Simulation summary

| Crystal | Case | Theory | Remark | Lower bound on the base-10 logarithm of the uptake rate on Ru(0001) relative to SiOCH at 150 °C | Lower bound on the base-10 logarithm of the uptake rate on Ru(0001) relative to SiOCH at 250 °C | Lower bound on the base-10 logarithm of the uptake rate on Ru(0001) relative to SiOCH at 350 °C | Upper estimate of log10 of the uptake rate on Ru(0001) relative to SiOCH at 150 °C | Upper estimate of log10 of the uptake rate on Ru(0001) relative to SiOCH at 250 °C | Upper estimate of log10 of the uptake rate on Ru(0001) relative to SiOCH at 350 °C |
|---|---|---|---|---|---|---|---|---|---|
| clean Ru(0001) vs. SiOCH modelled as methylated a-SiO2 with 2.8 Si-CH3/nm² and 1.4 OH/nm² | initial uptake of (1-ethyl-1,4-cyclohexadiene)(ethylbenzene)ruthenium with no inhibitor, precursor supplied at 10 Pa | transition-state theory on rev-vdW-DF2//r²SCAN+rVV10 (no better than guessing on published processes) | this method missed its lab check on sticking probabilities; first steps on ideal surfaces, not a film's selectivity; one patch of a glass that a learned potential made; the limits are for a further step that takes 1 s or no time; the slab may have a lower form; this approach missed its lab check on selectivity; uptake on Ru(0001) may be too high; uptake on SiOCH may be too low | 13.2 | 11.9 | 11.0 | 15.8 | 16.6 | 16.4 |